{"formula": "calcium gallium arsenide (Ca5Ga2As6)", "sg": "Pbam", "case": "biaxially strained by +1.2% in the (100) plane", "xc": "PET-OMAD-S (machine-learned potential)", "energy relative to the unstrained structure [meV atom⁻¹]": 2.400, "direction-averaged in-plane stress σip (positive for tension) [GPa]": 1.372}
{"formula": "intermetallic CuCoPtNi", "sg": "Pmmm", "case": "biaxially strained by +0.75% in the (100) plane", "xc": "EAM (force field)", "energy relative to the unstrained structure [meV atom⁻¹]": 0.614, "direction-averaged in-plane stress σip (positive for tension) [GPa]": 1.097}
{"formula": "ordered Ga0.5Al0.5As", "sg": "Cm", "case": "uniaxially strained by -0.75% along [100]", "xc": "CHGNet 0.3.0 (machine-learned potential)", "energy relative to the unstrained structure [meV atom⁻¹]": 0.137, "applied uniaxial stress (σ > 0 for tension) [GPa]": -0.233}
{"formula": "LiSbO2", "sg": "Pmma", "case": "biaxially strained by +2% in the (001) plane", "xc": "DFT (LDA)", "remark": "doubtful: it relaxed to a cell whose proportions differ from the given one's by over 8%", "energy relative to the unstrained structure [meV atom⁻¹]": 6.223, "direction-averaged in-plane stress σip (positive for tension) [GPa]": 3.904}